DFT-HSE06 gives O6 Te1 Y2 (#136) a computed electronic band gap of 4.70 eV. DFT-r2SCAN gives the (001) surface of PdPtSe2 (P42/m) an E_surf of 0.79 J/m^2. r2SCAN+rVV10 gives the (114) facet of Ca1 In1 Te2 (#123) a WF of 4.13 eV. the study of doping limits (r2SCAN, against HSE06's band edges) gives Mg5 O8 Zn3 (#139) a p-type pinning level E_pin − E_VBM of -0.02 eV and an E_C − E_F at the n-type doping limit of 0.61 eV. r2SCAN, against HSE06's band edges predicts that interstitial H in Ga36AsN35 (P3m1) has a donor ionisation energy (E_C − E_D) of 0.52 eV, an acceptor CTL w.r.t. VBM of 1.96 eV, an ionisation energy of the defect's deepest level with respect to the closer band edge of 0.52 eV and a formation energy of H_i⁺ at the VBM of 0.55 eV. DFT-r2SCAN gives TiRhGe (Pnma) a total magnetic moment per atom of 0.00 μB/atom. DFT-HSE06 gives WO3 (P4/nmm) a computed electronic band gap of 1.76 eV. In the lab, WO3 (P21/c) shows a band gap of 2.6 eV (bulk). DFT-r2SCAN gives the (001) facet of Ba5 Ga2 O5 Pt2 (#129) a WF of 1.24 eV. DFT-r2SCAN gives Ni7Zn4Te2 (P4mm) a ρ of 8.62 g/cm3, an energy above the lowest-energy combination of other phases of 66 meV atom⁻¹, a cohesive energy of 3.49 eV/atom and an electronic density of states at the Fermi level N(E_F) of 0.48 per eV per atom. r2SCAN+rVV10 gives Hg3 Li2 Mg3 S9 Si1 (#8) a total magnetic moment per atom of 0.00 μB/atom. DFT-HSE06 gives Ba2 F2 S3 Si1 (#62) a computed electronic band gap of 4.51 eV. DFT-PBEsol predicts that Mg1 N5 Y1 Zr3 (#12) has a ΔE_f of -1.72 eV/atom. DFT-r2SCAN predicts that the (001) facet of Gd2 Ge2 O7 (#92) has an E_surf of 1.08 J/m^2. DFT-r2SCAN gives the (010) facet of Ca2 Hf1 Mg1 O8 Sc2 (#14) an E_surf of 1.28 J/m^2. DFT-r2SCAN predicts that the (010) surface of Bi3GeVMoO12 (P1) (remark: may be polar) has an E_surf of 0.44 J/m^2. r2SCAN+rVV10 gives Cl4 I2 K2 Pb1 Sn1 (#14) a ΔE_f of -1.48 eV/atom.